Calculated properties

Calculations on strontium monogermanide (Pnma, no. 62) with r²SCAN yield a mean Sr Bader volume of 21.7 Å³ and a mean Ge Bader volume of 35.6 Å³.

With r²SCAN, we obtain for PrRhZn (Pnma, no. 62) a mean Pr Bader volume of 20.3 Å³, a mean Rh Bader volume of 23.8 Å³ and a mean Zn Bader volume of 16.6 Å³.

Calculations on SrLa5Se8 (I-4, no. 82) with r²SCAN+rVV10 yield a mean Sr Bader volume of 18.4 Å³, a mean La Bader volume of 21.7 Å³ and a mean Se Bader volume of 31.0 Å³.

Calculations on V15Cr (Cmmm) with r²SCAN yield a mean V Bader volume of 13.1 Å³ and a mean Cr Bader volume of 14.7 Å³.

With r²SCAN, we obtain for Sc4Ni3Ga (R-3m, no. 166) a mean Sc Bader volume of 11.1 Å³, a mean Ni Bader volume of 21.1 Å³ and a mean Ga Bader volume of 23.0 Å³.

Calculations on Hf3TiRh4 (P4/mmm, no. 123) with r²SCAN yield a mean Hf Bader volume of 13.3 Å³, a mean Ti Bader volume of 9.7 Å³ and a mean Rh Bader volume of 20.8 Å³.

With r²SCAN, we obtain for CaPaAsO2 (I4mm, no. 107) a mean Ca Bader volume of 12.7 Å³, a mean Pa Bader volume of 17.8 Å³, a mean As Bader volume of 33.1 Å³ and a mean O Bader volume of 12.2 Å³.

With r²SCAN, we obtain for Ag2Ga3Al4 (C2/m, no. 12) a mean Ag Bader volume of 19.5 Å³, a mean Ga Bader volume of 18.2 Å³ and a mean Al Bader volume of 14.0 Å³.

With r²SCAN, we obtain for YVFe10Co (Imm2, no. 44) a mean Y Bader volume of 14.2 Å³, a mean V Bader volume of 11.3 Å³, a mean Fe Bader volume of 13.3 Å³ and a mean Co Bader volume of 13.7 Å³.

With r²SCAN+rVV10, we obtain for Cs2HgAlBr5 (I4mm) a mean Cs Bader volume of 36.7 Å³, a mean Hg Bader volume of 38.7 Å³, a mean Al Bader volume of 5.3 Å³ and a mean Br Bader volume of 37.1 Å³.

Calculations on PbHF3 (P2_1/m, no. 11) with r²SCAN yield a mean Pb Bader volume of 19.9 Å³, a mean H Bader volume of 0.8 Å³ and a mean F Bader volume of 13.9 Å³.

Calculations on La4SbSe2S (Imma, no. 74) with r²SCAN+rVV10 yield a mean La Bader volume of 23.7 Å³, a mean Sb Bader volume of 40.9 Å³, a mean Se Bader volume of 33.6 Å³ and a mean S Bader volume of 30.1 Å³.

With r²SCAN+rVV10, we obtain for C12H16O7 (P-1, no. 2) a mean C Bader volume of 7.2 Å³, a mean H Bader volume of 6.5 Å³ and a mean O Bader volume of 15.2 Å³.

With r²SCAN+U, we obtain for CaV(CO3)2 (R-3, no. 148) a mean Ca Bader volume of 11.9 Å³, a mean V Bader volume of 10.3 Å³, a mean C Bader volume of 3.1 Å³ and a mean O Bader volume of 13.6 Å³.

Calculations on Sc2Pt5Al (Pbam) with r²SCAN yield a mean Sc Bader volume of 9.1 Å³, a mean Pt Bader volume of 20.5 Å³ and a mean Al Bader volume of 5.5 Å³.

With r²SCAN, we obtain for RaGe7P12 (R-3) a mean Ra Bader volume of 32.5 Å³, a mean Ge Bader volume of 16.8 Å³ and a mean P Bader volume of 24.3 Å³.

Calculations on Co2IrPt3 (Cmmm, no. 65) with r²SCAN yield a mean Co Bader volume of 10.0 Å³, a mean Ir Bader volume of 15.1 Å³ and a mean Pt Bader volume of 16.1 Å³.

Calculations on dysprosium sesquioxide (R-3c, no. 167) with r²SCAN yield a mean Dy Bader volume of 13.9 Å³ and a mean O Bader volume of 14.9 Å³.

With r²SCAN, we obtain for ZrPd4Al3 (R-3m) a mean Zr Bader volume of 14.0 Å³, a mean Pd Bader volume of 22.3 Å³ and a mean Al Bader volume of 7.2 Å³.

Calculations on ScTaAl (P4/nmm, no. 129) with r²SCAN yield a mean Sc Bader volume of 13.0 Å³, a mean Ta Bader volume of 21.6 Å³ and a mean Al Bader volume of 25.9 Å³.

Calculations on CdAlBiTe (R3m, no. 160) with r²SCAN+rVV10 yield a mean Cd Bader volume of 25.4 Å³, a mean Al Bader volume of 12.2 Å³, a mean Bi Bader volume of 50.1 Å³ and a mean Te Bader volume of 44.3 Å³.

Calculations on TaSbO5 (P2_1/m, no. 11) with r²SCAN yield a mean Ta Bader volume of 9.0 Å³, a mean Sb Bader volume of 12.8 Å³ and a mean O Bader volume of 17.7 Å³.

Calculations on La2Ni4InGe3 (P-4m2, no. 115) with r²SCAN yield a mean La Bader volume of 20.9 Å³, a mean Ni Bader volume of 15.2 Å³, a mean In Bader volume of 19.0 Å³ and a mean Ge Bader volume of 18.9 Å³.

With r²SCAN+rVV10, we obtain for PbSe2 (Pa-3) a mean Pb Bader volume of 26.8 Å³ and a mean Se Bader volume of 32.8 Å³.

With r²SCAN+rVV10, we obtain for BiCdInBr6 (P-31c, no. 163) a mean Bi Bader volume of 22.2 Å³, a mean Cd Bader volume of 17.1 Å³, a mean In Bader volume of 30.9 Å³ and a mean Br Bader volume of 39.5 Å³.

Calculations on Pr3Ni4Ge4 (Immm) with r²SCAN yield a mean Pr Bader volume of 20.4 Å³, a mean Ni Bader volume of 16.6 Å³ and a mean Ge Bader volume of 19.9 Å³.

Calculations on RbTlSiSe2S (C2/m, no. 12) with r²SCAN+rVV10 yield a mean Rb Bader volume of 28.6 Å³, a mean Tl Bader volume of 32.2 Å³, a mean Si Bader volume of 7.2 Å³, a mean Se Bader volume of 39.1 Å³ and a mean S Bader volume of 32.5 Å³.

Calculations on Ba8P3NI4 (R-3m, no. 166) with r²SCAN+rVV10 yield a mean Ba Bader volume of 29.8 Å³, a mean P Bader volume of 42.5 Å³, a mean N Bader volume of 26.4 Å³ and a mean I Bader volume of 53.1 Å³.

Calculations on Ba2InTeO6 (Fm-3m, no. 225) with r²SCAN yield a mean Ba Bader volume of 22.6 Å³, a mean In Bader volume of 11.6 Å³, a mean Te Bader volume of 10.3 Å³ and a mean O Bader volume of 13.6 Å³.

Calculations on Hg2AsP2Cl (C2/c, no. 15) with r²SCAN yield a mean Hg Bader volume of 24.2 Å³, a mean As Bader volume of 21.3 Å³, a mean P Bader volume of 21.1 Å³ and a mean Cl Bader volume of 28.9 Å³.

Calculations on Hf3IrN (Cmcm, no. 63) with r²SCAN yield a mean Hf Bader volume of 14.0 Å³, a mean Ir Bader volume of 27.4 Å³ and a mean N Bader volume of 12.1 Å³.

Calculations on ScPd3In2 (P-3m1, no. 164) with r²SCAN yield a mean Sc Bader volume of 10.5 Å³, a mean Pd Bader volume of 20.0 Å³ and a mean In Bader volume of 17.1 Å³.